DFT results

formula	system	theory	remark	result
substrate-free Hf0.5Zr0.5O2 film 5 cation layers thick, cut parallel to the (010) plane of the monoclinic P21/c crystal	Hf and Zr in alternate planes, bare	one-shot HSE06 on r2SCAN+rVV10 orbitals and geometries	not checked against measurements; it may have no barrier to the lower form; only metastable; the k-mesh can miss a band edge	electron affinity Eea of the termination with the higher vacuum energy, using the bulk conduction band edge 3.44 eV; E_vac − E_CBM(bulk) at the face with the lower vacuum level 3.26 eV
a free-standing (001) film of 6 cation layers cut from antipolar orthorhombic (Pbca) ZrO2	indexed on a 10.1 × 5.3 × 5.1 Å cell, at -3% biaxial strain, bare	one-shot HSE06 on r2SCAN+rVV10 orbitals and geometries	not checked against measurements; the k-mesh can miss a band edge	EA (bulk band edge, mean of both faces) 2.39 eV
polar o-phase (Pca21) HfO2 (010) film with 6 layers of metal ions and vacuum on both sides	polar axis c, with 1 HF taken up on each face per 26 Å² cell	one-shot HSE06 on r2SCAN+rVV10 orbitals and geometries	not checked against measurements; sensitive to the arrangement of H; the k-mesh can miss a band edge	EA (bulk band edge, mean of both faces) 2.77 eV
free-standing rutile (P42/mnm) TiO2(101) slab with 6 cation layers	2×1 cell, with 5 H2O taken up on each face per 50 Å² cell	r2SCAN+rVV10	not checked against measurements; some molecules are loosely bound and turn easily; sensitive to the arrangement of H; the k-mesh can miss a band edge	electron affinity Eea of the termination with the higher vacuum energy, using the bulk conduction band edge 3.93 eV; E_vac − E_CBM(bulk) at the face with the lower vacuum level 3.66 eV